Simulation summary

The Fe-Ge pair (Fe$_{Ga}$–Ge$_{Ga}$) in wurtzite GaN (P6$_3$mc) (charge +1, spin 5/2, about Cs symmetry, nucleus: Ga with 4 N at 1.95 Å, 3.19 Å from the atom with the most spin) was studied in PBEsol on HSE06 geometries, where its ⁶⁹Ga quadrupole coupling constant equals 3.17 MHz and its Voronoi spin population of the atom equals 0.015 electrons.